DFT results

CsTlBr3 (Pm-3m), +3% uniaxial strain along [110] | LDA | electronic DOS in a window of about ±0.2 eV centered on the Fermi energy 0.248 states/eV per atom
monoclinic MoReS2Se2 (Cm), under biaxial strain of +2% in the (100) plane | PBE+D3(BJ) | electronic DOS in a window of about ±0.2 eV centered on the Fermi energy 0.477 states/eV per atom | ΔE vs. the undeformed cell 7.672 meV atom⁻¹ | average in-plane normal stress (+ tensile, − compressive) 3.353 GPa